DFT results

Crystal & Symmetry & Case & Theory & Remark & ⁸⁹Y Fermi contact coupling a$_{iso}$ [MHz] & ⁸⁹Y dipolar hyperfine coupling constant T (A∥ = A$_{iso}$ + 2T) [MHz] \\
\hline
cubic Y2O3 & Ia-3 & Ca on Y's site next to N on O's site, charge +2, spin 1, on the Y site with 6 O at a mean 2.28 Å, about C1 symmetry, nucleus: Y with 5 O at 2.16 to 2.31 Å and 1 N at 2.70 Å, 2.7 Å from the atom with the most spin & DFT-HSE06 & the isotropic part lacks core polarization & -2.67 & -1.04 \\
2H-AlN & - & complex formed by Hf replacing Al and Y replacing Al, charge -1, spin 1, about Cs symmetry, nucleus: Y with 5 N at 2.18 to 2.97 Å, part of the defect, 2.92 Å from the atom with the most spin & PBEsol on HSE06 geometries & hardly checked against measurements for such a metal; the orbital term is left out, and may be large; the isotropic part lacks core polarization & -15.0 & -3.23 \\